First-principles data

[RPBE at r2SCAN's lattice] diamond cubic Si (Fd-3m), N-Sb pair (N_Si–Sb_Si), charge 0, C3v symmetry, local vibrational mode: the only one, 2-fold degenerate: harmonic wavenumber (64-site cell, one k-point) = 669 cm-1
[PBEsol] α-cristobalite SiO2(101) with a single-silanol density of 4.9 nm⁻², band of the antisymmetric Si-Cl stretch of Cl bonded to Si (mixed with the skeletal bend at Si bonded to C, two Cl and O; one mode per cell) at the reacting site after the step O-H* + Si(nPr)Cl3 → O-Si(nPr)Cl2* + HCl, 1.6 nm² cell (remark: such values missed their lab check in r2SCAN+rVV10; the product may have lower forms): harmonic wavenumber = 561 cm-1